Computed values

Within r2SCAN meta-GGA, the (011) facet of PtGd2 (space group Pnma) is found to have an E_surf of 1.1 J/m².
Within r2SCAN meta-GGA, the (112) facet of ordered AlSb0.5As0.5 (space group P-4m2) is found to have an E_surf of 0.7 J/m².